DFT results

According to DD-RSH-CAM, a Si-on-Ga substitution in ordered Ga0.75Al0.25P (space group P-43m) has a (+1/0) defect level above the top of the valence band of 2.34 eV and a donor ionization energy (+1/0) of 0.04 eV.
At the r2SCAN with HSE06 band edges level, a N-on-O substitution in ordered Sr0.25Ca0.75O (space group Pm-3m) (site 1b at 0.5 0.5 0.5) shows a (+1/0) defect level above the top of the valence band of 0.92 eV, a donor ionization energy (+1/0) of 4.11 eV, an acceptor ionization energy (0/-1) of 2.12 eV and a (0/-1) defect level below the bottom of the conduction band of 2.91 eV.
According to r2SCAN with HSE06 band edges, a F monovacancy in CsSbF6 (space group R-3) has a (+1/0) defect level above the top of the valence band of 4.36 eV, a donor ionization energy (+1/0) of 3.50 eV, an acceptor ionization energy (0/-1) of 5.83 eV and a (0/-1) defect level below the bottom of the conduction band of 2.02 eV.
At the r2SCAN with HSE06 band edges level, F on Te's site in RuTe2 (space group Pa-3) shows a (+1/0) defect level above the top of the valence band of 0.73 eV and a donor ionization energy (+1/0) of 0.01 eV.
At the r2SCAN with HSE06 band edges level, a Mn-on-Zn substitution in Zn2GaPN4 (space group I-4) (site 2a at 0 0 0) shows a (+3/+2) defect level above the top of the valence band of 0.02 eV and a (+3/+2) defect level below the bottom of the conduction band of 3.86 eV.
At the r2SCAN with HSE06 band edges level, a native Ti interstitial in ordered Hf0.5Ti0.5O2 (space group P2/c) (remark: further charges may be stable) shows a (+4/+3) defect level above the top of the valence band of 3.25 eV, a (+4/+3) defect level below the bottom of the conduction band of 1.58 eV, a (+3/+2) defect level above the top of the valence band of 3.54 eV, a (+3/+2) defect level below the bottom of the conduction band of 1.29 eV, a (+2/+1) defect level above the top of the valence band of 3.77 eV and a (+2/+1) defect level below the bottom of the conduction band of 1.06 eV.
According to r2SCAN+rVV10 with HSE06 band edges, F on S's site in MgHg3S4 (space group P-43m) has a (+1/0) defect level above the top of the valence band of 1.36 eV and a donor ionization energy (+1/0) of 0.01 eV.
According to HSE06, a H interstitial defect in Ba2Sc2(B2O5)(BO3)2 (space group C2/c) has a (+1/-1) defect level above the top of the valence band of 3.54 eV and a (+1/-1) defect level below the bottom of the conduction band of 1.78 eV.
According to HSE06, an O monovacancy in Na3AgO2 (space group Ibam) (remark: further charges may be stable) has a (+1/0) defect level above the top of the valence band of 0.85 eV and a donor ionization energy (+1/0) of 1.43 eV.
According to r2SCAN+rVV10 with HSE06 band edges, a H interstitial defect in Sr3ScP3 (space group P2_1/c) has a (+1/-1) defect level above the top of the valence band of 1.32 eV and a (+1/-1) defect level below the bottom of the conduction band of 1.02 eV.
At the DD-RSH-CAM level, a Cl monovacancy in UO2Cl2 (space group Pnma) (remark: further charges may be stable) shows a (+1/0) defect level above the top of the valence band of 2.58 eV and a donor ionization energy (+1/0) of 2.80 eV.
According to r2SCAN with HSE06 band edges, a native S interstitial in ordered CaSe0.2S0.8 (space group C2/m) has a (+2/+1) defect level above the top of the valence band of 0.09 eV, a (+2/+1) defect level below the bottom of the conduction band of 3.14 eV, a (+1/0) defect level above the top of the valence band of 0.28 eV, a donor ionization energy (+1/0) of 2.96 eV, a (0/-2) defect level above the top of the valence band of 3.06 eV and a (0/-2) defect level below the bottom of the conduction band of 0.17 eV.
According to r2SCAN+rVV10 with HSE06 band edges, a H interstitial defect in CuHg2AlSe4 (space group I-4) has a (+1/0) defect level above the top of the valence band of 0.87 eV and a donor ionization energy (+1/0) of 0.00 eV.
At the r2SCAN with HSE06 band edges level, B vacancy in Sr2Sc2(B2O5)(BO3)2 (space group P-1) (site 2i at 0.15 0.84 0.9) shows a (+2/+1) defect level above the top of the valence band of 0.45 eV, a (+2/+1) defect level below the bottom of the conduction band of 6.02 eV, a (+1/0) defect level above the top of the valence band of 1.35 eV, a donor ionization energy (+1/0) of 5.11 eV, an acceptor ionization energy (0/-1) of 2.07 eV and a (0/-1) defect level below the bottom of the conduction band of 4.40 eV.
At the HSE06 level, a Cl-on-O substitution in TiSnO4 (space group I4_1md) (site 8b at 0 0.2 0.24) (remark: further charges may be stable) shows a (+1/0) defect level above the top of the valence band of 3.19 eV and a donor ionization energy (+1/0) of 0.24 eV.
At the r2SCAN with HSE06 band edges level, a vanadium-on-Mo substitution in Bi14Mo5O36 (space group C2) (site 4c at 0.16 0.52 0.9) (remark: further charges may be stable) shows a (+3/+1) defect level above the top of the valence band of 0.82 eV and a (+3/+1) defect level below the bottom of the conduction band of 2.82 eV.